{"compound": "BAs (space group F-43m) doped with Ge to 2.3×10²¹ cm⁻³ (6.25% substitution of As)", "system": "neutral dopants on a regular lattice, r2SCAN cell of the dopant-free crystal, SOC off", "method": "LAK on r2SCAN geometries", "remark": "the same calculation in HSE06 missed its lab check", "m*h,opt [m_e]": 0.394, "ωp (unscreened) [eV]": 2.83}
{"compound": "InAlP2 (P-4m2) with a substitutional Be concentration of 3.4×10²⁰/cm³ (3.12% of In lattice sites)", "system": "ordered alloy, neutral dopants in a periodic supercell, undoped r2SCAN lattice parameters, without SOC", "method": "TASK on r2SCAN geometries", "remark": "the same calculation in HSE06 missed its lab check", "m*h,opt [m_e]": 0.588, "ωp (unscreened) [eV]": 0.893}